post-reaction complex of the ligand exchange SiCl4 + Al(C2H5)3 → SiCl3CH2CH3 + Al(C2H5)2Cl in the gas phase, singlet; PW6B95-D3(BJ)//ωB97X-D3(BJ) (remark: not checked against measurements); relative enthalpy at 298 K (vs. separated reactants): -152.8 kJ mol⁻¹
one Mg atom replacing one Si atom 4.4 Å under the Si-terminated (112) face of MoSi2 in its tetragonal form; rev-vdW-DF2; height of the magnesium atom over the uppermost atoms of the pristine surface: -4.30 angstrom; distance of Mg from the ideal lattice position: 0.07 angstrom; distance between Mg and the closest Si atom: 2.63 angstrom; distance between Mg and the closest Mo atom: 2.68 angstrom; AIM atomic charge q_Mg: 1.48 e; maximum relaxation distance of any host atom: 0.12 angstrom
ZrO2:Yb (Pca2₁, 6.25% cation-site substitution, 1.56% of O sites vacant for charge balance), stress-free, one quasi-random Zr30Yb2O63 cell, uniform polarization reversal with the polar and spacer layers swapping roles; r²SCAN+rVV10 (remark: not checked against measurements); polarisation switching barrier: 33.3 meV per formula unit; total energy change on polarization reversal with the dopant configuration frozen: 14.2 meV per formula unit; spontaneous polarisation along c, taken as half the switched charge: 48.2 μC/cm2
Al(Me-amd)(C2H5) adsorbed on Al/Ni-terminated NiAl(110), Me-amd: N,N'-dimethylacetamidinate; optB88-vdW//rev-vdW-DF2 (remark: the same calculation in rev-vdW-DF2 missed its lab check); E_f (vs. Al(s), CH4(g), NH3(g), H2(g)): 2.84 eV
Ni2Al3 [P-3m1], Ni on Al's site paired with one Al vacancy; r2SCAN (remark: not checked against measurements; its lowest form is Ni vacancy plus 2 × Ni on Al's site); binding energy Eb for Ni vacancy and 2 × Ni on Al's site (isolated defects minus complex): 0.67 eV
4H-SiC, interstitial platinum atom, net spin 0 μB at charge +2 and 1 μB at charge +1; HSE06 (remark: such barriers missed their lab check, and real ones can be far lower); classical activation energy for hole capture at charge +1, from the CC diagram: 0.00 eV; Eb (Marcus), hole capture, q = +1: 0.00 eV
CoCp(CO)2 adsorbed on bare CoSi2(111), ending in a Si-Co-Si trilayer, coverage 0.91 per nm², intact; rev-vdW-DF2 (remark: not checked against measurements; partly dissociated, with a bond stretched by over 18%); adsorbate binding energy Eb (more negative = stronger binding): -1.56 eV
gas-phase dissociative ionization e⁻ + InH2(SiMe3) → InH(SiMe3) + H⁺ + 2 e⁻; ωB97M-V//ωB97X-D3(BJ) (remark: not checked against measurements); thermochemical threshold at 0 K: 16.45 eV
(111) face of bare copper, ordered monolayer of the phosphonic acid C12H11O3P (R-PO(OH)2 → RPO3H* + ½ H2, R = biphenyl-4-yl), 3.64 molecules per nm², 1 per cell; BEEF-vdW on rev-vdW-DF2 geometries (remark: not checked against measurements); energy change per molecule on reaction of the gas with the uncoated surface (negative if energy is released): -1.40 eV; WF of the uncoated surface: 4.99 eV
the reaction CH3OH* → CH3O* + H* on Al/Rh-terminated RhAl(110); rev-vdW-DF2; O-H bond length in the transition state (breaking bond): 1.39 angstrom; magnitude of the imaginary frequency at the transition state in the rigid-slab approximation: 921 1/cm; q_ads(TS), net Bader charge: -0.50 e; ZPVE correction to the forward barrier height: -0.20 eV
bilayer of α-In2Se3 (fourfold side up) on α-In2Se3 (fourfold side down) midway between AbBcA BaCcB and AbBcA CbAaC stacking, at -4% biaxial strain, sites lettered from the bottom, anions in capitals; HSE06-D3(BJ) on r²SCAN+rVV10 geometries (remark: not checked against measurements; a layer's own planes slip at some shifts, so it may keep its form only by symmetry; sensitive to the layer spacing, which this method didn't relax); energy measured from that of the AbBcA BaCcB stacking sequence: 26.18 meV per unit cell
loss of Cl⁻ from gaseous ScCl2⁻ to give ScCl; ωB97M-V//ωB97X-D3(BJ) (remark: not checked against measurements; a ground state's spin is unsure; spin-contaminated); dissociation energy at 0 K: 2.95 eV
[Ce(H3SiO4)(OH)(H2O)6]⁺ dissolved in water, square antiprismatic, doublet, ligand bound by 1 O, protonated at O ×3; ligand, in any protonation state: silicate; ωB97M-V/SMD//B3LYP-D4 with no outer waters; E_HOMO: -8.414 eV; LUMO energy (may be a diffuse state): 0.290 eV; implicit solvation energy: -479.1 kJ mol⁻¹; dipole moment μ about the centre of mass: 22.18 D
bare molybdenum(110), reaction Mo(PhEt)2 → C16H19Mo* + H* (by C-H scission; Mo(PhEt)2 = bis(ethylbenzene)molybdenum) at a full inhibitor layer of (dimethylamino)trimethylsilane (bound by SiMe3(NMe2) → SiC5H14N* + ½ H2; 2.0 per nm²), less one molecule per cell,, 1.54 nm² cell; optB88-vdW//r²SCAN+rVV10 (remark: not checked against measurements; a structure isn't fully relaxed); transition-state energy relative to the separated reactants: -2.70 eV; inhibitor-induced shift in transition-state energy (inhibited minus uninhibited surface, each at its best site): 0.16 eV; energy change of reaction from isolated reactants to adsorbed products: -3.12 eV
Sc-doped anatase TiO2 with 2 Sc substituting for Ti and 1 oxygen vacancy per 8 formula units, lowest arrangement found, stress-free, space group P1, the ideal anatase cell's axes a ≤ b; PBEsol (remark: not checked against measurements; the anatase cell is probably only metastable; the anatase cell is partly reconstructed; an anion lies between two sites, so this means little; includes local shifts around the defects); average Ti polar off-centering along a: 0.043 angstrom; polar displacement parallel to b averaged over titanium sites: 0.012 angstrom; mean polar displacement Δ_Ti along c: 0.049 angstrom; ionic polarisation using formal charges: 7.7 μC/cm2
the reaction Ru(Me-amd)2(CO)2* → Ru(Me-amd)(CO)2* + Me-amd* on Ru(10-15), Me-amd: N,N'-dimethylacetamidinate; harmonic transition-state theory on rev-vdW-DF2 (remark: this method missed its lab check on barriers); lg(k_fwd/s⁻¹) at 200 °C: 11.5; lg(k_fwd/s⁻¹) at 300 °C: 11.8; lg(k_fwd/s⁻¹) at 400 °C: 12.0; 300 °C reverse rate constant per site at unit coverages, log10(k/s⁻¹): -4.9; common logarithm of the reaction probability per molecule striking the surface from the gas at 300 °C: 0.0
a free-standing (110) film of 6 cation layers cut from tetragonal (P42/nmc) HfO2, indexed on a 3.6 × 3.6 × 5.2 Å cell, with 1 × (O replaced by 2 F) on each face per 26 Å² cell; one-shot HSE06 on r²SCAN+rVV10 orbitals and geometries (remark: not checked against measurements; it may have no barrier to the lower form; only metastable); surface energy σ (mean of both faces, relative to the crystal and free HF and H2O at 0 K): 0.32 J/m²; energy measured from bulk monoclinic (P21/c) and reservoirs of free HF and H2O at 0 K: 242.1 meV per cation
Si(110) with all other surface sites terminated by H, reaction F* + H* → HF(g) (recombinative desorption) at two bonded surface atoms (Si-F and Ge-H), 1.25 nm² cell; r²SCAN+rVV10; zero-point correction to the activation barrier: -0.08 eV; zero-point correction to the reaction energy (to the separated products): -0.04 eV
TaHF + F⁻ channel of DEA to gaseous TaHF2; r²SCAN-D4//ωB97X-D3(BJ) (remark: not checked against measurements; a ground state's spin is unsure); thermochemical threshold at 0 K: 3.70 eV
α-cristobalite SiO2(101) with 4.9 ≡Si-OH per nm² (one OH per surface Si bearing it), etch step (*O)2(*S)SiF + H(g) → (*O)(*S)SiF• + *OH (H• breaking the Si-O back bond, from the O side; S in place of one of the site's O neighbours), 1.63 nm² cell; RPBE//r²SCAN+rVV10 (remark: r2SCAN+rVV10 missed its lab check on barriers; a lower path may exist; semilocal DFT tends to lower or remove radicals' barriers); activation barrier relative to the adsorbed state: 1.42 eV; transition-state energy relative to the separated reactants: 1.50 eV; activation barrier in the reverse direction: 0.67 eV; overall barrier (largest rise from any state to a later one): 1.50 eV
short-circuited Pt/PbTiO3/Pt heterostructure (tetragonal P4mm film, all layers (001)-oriented), 16 cation planes thick, ending in TiO2 below and PbO above, fcc Pt strained to fit the film, abrupt single-domain model, polarized away from the top interface; r²SCAN+rVV10 (remark: not checked against measurements; a band edge is near the Fermi level in r2SCAN+rVV10, so carriers may spill into the film); out-of-plane polarisation P⊥ (film-centre structure, zero field): 73.0 μC/cm2; electric displacement D at the film center: 70.9 μC/cm2
OH-terminated wz-CoO(0001), 5.7 bridge-bonded OH per nm², a model for cobalt's native oxide, reaction [C2H3O2]* + Hf(NMe2)4 → NMe2* + [C2H3O2]Hf(NMe2)3* (Hf(NMe2)4 = tetrakis(dimethylamido)hafnium) at a full inhibitor layer of acetic acid (bound by AcOH + OH* → C2H3O2* + H2O; 5.7 per nm²), less one molecule per cell,, 1.40 nm² cell, gas at 10 Pa; transition-state theory on optB88-vdW//r²SCAN+rVV10 (remark: not checked against measurements; from a constrained structure, not a true saddle; other bonds change too; the product can fall back, so it assumes a further step that takes 1 s; the top may be a constrained point on the way into the layer; this method nearly closes the oxide's gap; with estimated vibrations); log10 of the net rate per site in s⁻¹ at 150 °C, ignoring competing reactions: -24.7; log10 of the net rate per site in s⁻¹ at 250 °C, ignoring competing reactions: -21.4; log10 of the net rate per site in s⁻¹ at 350 °C, ignoring competing reactions: -19.2
an O vacancy holding one H in amorphous InGaZnO4 (cooled at 3 K/ps), charge 0, with H bonded to Zn at 1.52 Å, Zn at 2.11 Å, and 2.14 Å from the nearest O; r2SCAN (remark: a learned potential made the glass); QTAIM charge of H: -0.39 e
one added water molecule (whole or as two hydroxyls) in amorphous In-Zn oxide (In:Zn = 1:3), mean over sites beside voids; HSE06 (relaxed in HSE06) (remark: a learned potential made the glass; not checked against measurements, and a related check on crystals missed; the sites that gave a value needn't be typical); relative energy of the two-OH form (intact molecule taken as zero): -0.43 eV